Calculated properties

According to PET-OMat-S (machine-learned potential), Ba3Pd2P4 in C2/m (remark: without LO-TO splitting) has a highest zone-center phonon of 341 cm-1. According to HSE06 hybrid DFT, ScCr2B6 in P6/mmm has a formation energy of -0.48 eV/atom.